Calculated properties

| Crystal | Space group | System | Method | Remark | Calculated direct band gap [eV] |
|---|---|---|---|---|---|
| Rb2YScS4 | P-3m1 | - | DFT-PBEsol | - | 2.501 |
| Cd6S2Se3Te | P31m | (10-10) surface, 19.3 Å film | PBEsol+D3(BJ) | - | 1.066 |
| cubic RuSe$_{2}$ | - | - | DFT-r2SCAN | - | 0.804 |
| BiSF | P3m1 | - | HSE06+D3 | doubtful: it relaxed to a cell whose proportions differ from the given one's by over 8% | 2.354 |